We ran DFT-HSE06 on orthorhombic VWTe4 [Cmm2, No. 35] and found that its density of states within about 0.2 eV of the Fermi level is 0.322 states/eV per atom.

We ran DFT-PBEsol on trigonal Pt2LaSrP2 [P-3m1, No. 164] (biaxial ε∥ = +1%, (0001) plane) and found that its density of states within about 0.2 eV of the Fermi level is 0.224 states/eV per atom, its energy relative to the unstrained cell is 3.493 meV/atom and its mean in-plane stress, positive in tension is 2.715 GPa.

We ran DFT-PBEsol on monoclinic CdPtIr5La2 [Cm, No. 8] and found that its density of states within about 0.2 eV of the Fermi level is 0.899 states/eV per atom.

We ran mTASK on trigonal SnSiTe3 [P-31m, No. 162] and found that its density of states within about 0.2 eV of the Fermi level is 0.346 states/eV per atom.

We ran DFT-r2SCAN on cubic InSc3O [Pm-3m, No. 221] and found that its density of states within about 0.2 eV of the Fermi level is 0.661 states/eV per atom, its shear modulus (Hill average) is 66.04 GPa, its Young's modulus (Hill average) is 163.9 GPa, its elastic constant C11 is 185.4 GPa, its elastic constant C12 is 65.64 GPa and its elastic constant C44 is 70.50 GPa.

We ran LAK on rhombohedral Rh3TiCa2 [R-3m, No. 166] (biaxial ε∥ = +3.6%, (11-20) plane) and found that its density of states within about 0.2 eV of the Fermi level is 0.820 states/eV per atom.

We ran r2SCAN+rVV10 on orthorhombic MnCrO2F2 [Cmmm, No. 65] and found that its density of states within about 0.2 eV of the Fermi level is 0.083 states/eV per atom, its spin polarisation near the Fermi level is 100 % and its largest spin moment on one atom is 3.480 μB.

We ran DFT-r2SCAN on orthorhombic BiSc5Te4 [Immm, No. 71] and found that its density of states within about 0.2 eV of the Fermi level is 0.677 states/eV per atom.

We ran DFT-r2SCAN on monoclinic Ti2HfAlN4 [P2/m, No. 10] (at the lattice parameters of ScHfTi2N4) and found that its density of states within about 0.2 eV of the Fermi level is 0.418 states/eV per atom.

When tetragonal Cd4Au [I4/m, No. 87] is calculated with WC, the density of states within about 0.2 eV of the Fermi level is 0.368 states/eV per atom.

When monoclinic ordered Ga1.5Al0.5NAs [Pm, No. 6] is calculated with DFT-r2SCAN, the density of states within about 0.2 eV of the Fermi level is 0.022 states/eV per atom.

We ran DFT-r2SCAN on tetragonal Au4Ge [I4/m, No. 87] and found that its density of states within about 0.2 eV of the Fermi level is 0.327 states/eV per atom.